{"compound": "Sn2FeSr3O9", "space_group": "P-3m1", "method": "hybrid DFT (HSE06)", "theoretical band gap [eV]": 0.0}
{"compound": "theta-aluminum(III) oxide", "method": "hybrid DFT (HSE06)", "theoretical band gap [eV]": 6.6, "observed": "band gap = 7.4 eV (θ)"}
{"compound": "GaInNi4Zr2(10-10) slab", "space_group": "P-3m1", "system": "thickness t = 7.2 Å", "method": "DFT-PBEsol", "theoretical band gap [eV]": 0.0}
{"compound": "NbTe2Se", "space_group": "Pm", "method": "rev-vdW-DF2", "theoretical band gap [eV]": 0.0}
{"compound": "Ga3AlSb2As2", "space_group": "Amm2", "method": "DFT-PBEsol", "remark": "doubtful: the gap is so narrow that the bands may be crossed or inverted", "theoretical band gap [eV]": 0.0}
{"compound": "NbMo2Se4Te2", "space_group": "Cm", "system": "sheet, 1 layer", "method": "HSE06+D3(BJ)", "theoretical band gap [eV]": 0.0}
{"compound": "IrTaCa", "space_group": "P4/nmm", "method": "optPBE-vdW", "theoretical band gap [eV]": 0.0}
{"compound": "RhMnTe(110) slab", "space_group": "F-43m", "system": "thickness t = 8.6 Å", "method": "HSEsol", "theoretical band gap [eV]": 0.0}
{"compound": "Al5Pd4Co(110) slab", "space_group": "P4/mmm", "system": "thickness t = 6.3 Å", "method": "HISS", "theoretical band gap [eV]": 0.0}
{"compound": "Al2NiTi(001) slab", "space_group": "Cmcm", "system": "thickness t = 15.6 Å", "method": "r2SCAN+rVV10", "theoretical band gap [eV]": 0.0}
{"compound": "KGeF3(010) slab", "space_group": "P2_1/m", "system": "thickness t = 11.2 Å", "method": "hybrid DFT (HSE06)", "theoretical band gap [eV]": 5.4}
{"compound": "AlZnRhIr", "space_group": "P-43m", "method": "hybrid DFT (HSE06)", "theoretical band gap [eV]": 0.0}
{"compound": "Ta2VFe3", "space_group": "P63/mmc", "system": "(10-10) surface, 4.2 Å film", "method": "DFT (r2SCAN)", "remark": "doubtful", "theoretical band gap [eV]": 0.0}
{"compound": "NiZrSi2", "space_group": "Cmcm", "method": "HISS", "theoretical band gap [eV]": 0.0}
{"compound": "Ta4Co2PdSe12", "space_group": "C2/m", "system": "free-standing 2D crystal, 2-layer", "method": "rev-vdW-DF2", "theoretical band gap [eV]": 0.0}
{"compound": "SrW2O6", "space_group": "C2/m", "method": "DFT (LDA)", "theoretical band gap [eV]": 1.3}